Au5Ag6Sn intermetallic in #71
functional: r2SCAN
a: 4.063 Å
b lattice parameter: 8.487 Å
cell parameter along the c axis: 12.41 Å

tetragonal SiS2 in #122, Cr-for-Si substitution, 1 in 8
functional: r2SCAN
a: 5.515 Å
cell parameter along the c axis: 8.887 Å
avg. dopant–NN distance (4 neighbors): 2.138 Å
relative change in volume per atom: 0.744 %